Calculated properties

r²SCAN gives a (110)-oriented Pt3ZnO4 surface (Cmmm) an E_surf of 1.51 J m⁻².

PBEsol+DMFT at 600 K with a fixed double counting, paramagnetic predicts that MnNaC (P4/nmm) (double counting: fixed, bands: pbesol, kelvin: 600) has an energy gap from paramagnetic DMFT of 0.0 eV, a DMFT mass enhancement 1/Z of 3.06, a Sommerfeld coefficient γ per formula unit from DMFT of 29.1 mJ/(mol K²), a largest long-lived local moment along one axis in paramagnetic DMFT of 1.25 Bohr magnetons and a largest instantaneous local magnetic moment along one axis from DMFT of 2.27 Bohr magnetons.